First-principles data

Lu$_3$ScS$_8$ (#1) by AM05 (remark: doubtful: it includes the strain energy of another functional's geometry) -> formation enthalpy -1.6 eV per atom
KLiBe$_2$Bi$_2$ (#164) by DFT (PBEsol) -> formation enthalpy -0.1 eV per atom
SrPtAs (#109) by RPA@r2SCAN -> formation enthalpy -1.1 eV per atom
Al$_7$NP$_6$ (#119) by DFT-LDA (remark: doubtful: it includes the strain energy of another functional's geometry) -> formation enthalpy -0.7 eV per atom
BaSrBiF (#129) by r2SCAN+D4 -> formation enthalpy -2.2 eV per atom
Cu$_3$VO$_3$Te (#160) by DFT (PBEsol) -> formation enthalpy -0.9 eV per atom
Zr$_2$InC MAX phase by MS2 (remark: doubtful: it includes the strain energy of another functional's geometry) -> formation enthalpy -0.8 eV per atom
AgCuZnPbTe$_4$ (#82) by r2SCAN+rVV10 -> formation enthalpy -0.2 eV per atom
Sr$_2$HfZrP$_4$ (#10) by BEEF-vdW -> formation enthalpy -1.2 eV per atom
Sc$_8$S$_5$O$_7$ (#5) by BLYP (remark: doubtful: it includes the strain energy of another functional's geometry) -> formation enthalpy -2.9 eV per atom
KRbLiVTe$_4$ (#82) by DFT-LDA -> formation enthalpy -0.6 eV per atom
Mg$_2$PbSnS$_4$ (#25) by DFT (PBEsol) -> formation enthalpy -0.9 eV per atom
IrRuCu$_2$Al$_4$ (#35) by HSE06 hybrid DFT (remark: doubtful: it includes the strain energy of another functional's geometry) -> formation enthalpy -0.7 eV per atom
MgCdAl$_4$O$_8$ (#216) by mBEEF -> formation enthalpy -3.0 eV per atom
In$_2$GaAlSb$_4$ (#121) by DFT (PBEsol) -> formation enthalpy -0.1 eV per atom
B-V2O5 (C2/c) by HSE06 hybrid DFT -> formation enthalpy -2.3 eV per atom; vs experimental value: V2O5 (orthorhombic, Pmmn): formation enthalpy = -1551 kJ/mol, or -2.296 eV/atom (298 K)
Y$_2$Sc$_4$In$_2$PN (#139) by HSE06 hybrid DFT -> formation enthalpy -1.0 eV per atom
Y3Tl3S3TeSe2 (Cm) by DFT (PBEsol) -> formation enthalpy -1.4 eV per atom
W$_3$Pt$_6$Co$_2$Cu (#65) by optB88-vdW (remark: doubtful: it includes the strain energy of another functional's geometry) -> formation enthalpy -0.2 eV per atom
Cd$_5$PbSSe$_5$ (#146) by r2SCAN+SOC (remark: doubtful: it includes the strain energy of another functional's geometry) -> formation enthalpy -0.7 eV per atom
Co$_6$ZnGaSn$_4$ (#191) by GAM (remark: doubtful) -> formation enthalpy 0.1 eV per atom
AgZn$_2$AlSe$_4$ (#121) by r2SCAN meta-GGA -> formation enthalpy -0.8 eV per atom
Ca$_2$YCu$_3$ (#123) by HSE06 hybrid DFT (remark: doubtful: it includes the strain energy of another functional's geometry) -> formation enthalpy -0.1 eV per atom
Ti$_2$VSi$_2$Ge (#65) by N12 -> formation enthalpy -0.6 eV per atom